Calculated properties

## 4H-silicon carbide (space group P63mc), Al-B pair (AlSi–BC), 4H polytype, charge -1, spin 1/2, on the hexagonal site of Si and the quasi-cubic site of C, about Cs symmetry, nucleus: C with 4 Si at 1.87 to 1.91 Å, 2.98 Å from the atom with the most spin, mean of 2 alike
HSE06 hybrid DFT results
isotropic ¹³C hyperfine coupling a: 16.9 MHz
axial ¹³C hyperfine coupling b (A∥ = a + 2b): 5.49 MHz
net spin on the atom (in its Voronoi cell): 0.051 electrons
net s spin on the atom (in its PAW sphere): 0.004 electrons
net p spin on the atom (in its PAW sphere): 0.029 electrons

## cubic diamond (carbon), Hg at a substitutional site (HgC), charge -1, spin 1/2, about C3v symmetry, nucleus: C with 3 C at 1.48 to 1.51 Å and 1 Hg at 1.92 Å, 3.12 Å from the atom with the most spin, mean of 3 alike
r2SCAN on HSE06 geometries results
remark: in a test radical the isotropic part was over 25% off the all-electron value
isotropic ¹³C hyperfine coupling a: 4.81 MHz
axial ¹³C hyperfine coupling b (A∥ = a + 2b): 6.30 MHz